## monoclinic Rb$_2$SrPuO$_4$ (rubidium strontium plutonium oxide) in P2/m
r2SCAN meta-GGA results
NN Pu–O separation: 2.18 Å
NN Sr–O separation: 2.52 Å
NN Rb–O separation: 2.86 Å

## tetragonal Cs$_2$AgZn$_2$F$_7$ (cesium silver zinc fluoride) in I4/mmm
r2SCAN meta-GGA results
NN Zn–F separation: 1.95 Å
NN Ag–F separation: 2.80 Å
NN Cs–F separation: 2.94 Å

## triclinic RbNp$_2$Cl$_8$ (rubidium neptunium chloride) in P-1
r²SCAN+U results
NN Np–Cl separation: 2.74 Å
NN Rb–Cl separation: 3.34 Å

## LaScSi3 in Cmcm
r2SCAN meta-GGA results
nearest-neighbour spacing d(Si–Si): 2.34 Å
NN Sc–Si separation: 2.71 Å
NN La–Si separation: 3.12 Å

## orthorhombic Cs$_2$GaTiBr$_6$ (cesium gallium titanium bromide) in Immm
r²SCAN+U+rVV10 results
NN Ti–Br separation: 2.59 Å
NN Ga–Br separation: 2.93 Å
NN Cs–Br separation: 3.89 Å

## triclinic C$_7$H$_6$ClFN$_2$S in P-1
r²SCAN+rVV10 results
NN C–Cl separation: 1.73 Å

## monoclinic C$_{10}$H$_8$MnO$_6$ in C2/c
r²SCAN+rVV10 results
NN H–C separation: 1.08 Å
NN C–O separation: 1.26 Å
nearest-neighbour spacing d(C–C): 1.39 Å
NN Mn–O separation: 2.04 Å

## AcCuTh2N4 in Cmcm
r2SCAN meta-GGA results
NN Cu–N separation: 2.01 Å
NN Th–N separation: 2.41 Å
NN Ac–N separation: 2.62 Å

## Ti5MoZn4 in P4/mmm
r2SCAN meta-GGA results
NN Ti–Mo separation: 2.69 Å
NN Ti–Zn separation: 2.72 Å

## PtCu2CsCl8 in R-3
r²SCAN+U+rVV10 results
NN Cu–Cl separation: 2.19 Å
NN Pt–Cl separation: 2.34 Å
NN Cs–Cl separation: 3.59 Å

## Pd2CuSn in Pmma
r2SCAN meta-GGA results
NN Pd–Cu separation: 2.69 Å
NN Pd–Sn separation: 2.73 Å

## Rh3Zn3Sb in R-3m
r2SCAN meta-GGA results
NN Rh–Zn separation: 2.60 Å
NN Rh–Sb separation: 2.62 Å

## monoclinic Ba$_3$CuTa$_2$O$_9$ (barium copper tantalum oxide) in C2/m
r²SCAN+U results
NN Ta–O separation: 1.90 Å
NN Cu–O separation: 2.02 Å
NN Ba–O separation: 2.76 Å

## rhombohedral Sc-Rh-Pt compound Sc$_3$RhPt$_3$ in R-3
r2SCAN meta-GGA results
NN Sc–Pt separation: 2.68 Å
NN Sc–Rh separation: 2.71 Å
nearest-neighbour spacing d(Rh–Rh): 2.78 Å

## LiUGeO5 in C2/c
r²SCAN+U results
NN Ge–O separation: 1.75 Å
NN Li–O separation: 1.96 Å
NN U–O separation: 2.11 Å

## monoclinic ThWO$_7$Te in P2$_1$/c
r2SCAN meta-GGA results
NN W–O separation: 1.75 Å
NN Te–O separation: 1.89 Å
NN Th–O separation: 2.36 Å